Calculated properties

PET-MAD-S 1.6 (machine-learned potential) gives Mg4SSe2Te in I-42m a volume of 27.0 Å³/atom. r2SCAN-L predicts that MgLi2TiS4 in I-42m has a volume of 20.9 Å³/atom. r2SCAN predicts that HfFeCu4 in F-43m has a volume of 13.2 Å³/atom. PBEsol gives MnNi6In in P4/mmm a volume of 11.6 Å³/atom. PBEsol gives NbMo6 in Fmmm a volume of 15.6 Å³/atom. HSE06 gives Sc3GaAl4N8 in Cm ((010) biaxial strain, ε = +2%) a volume of 12.2 Å³/atom. r2SCAN predicts that MnRhCoSi in F-43m has a volume of 12.2 Å³/atom. PBEsol gives NiAg4 in Immm a volume of 15.4 Å³/atom.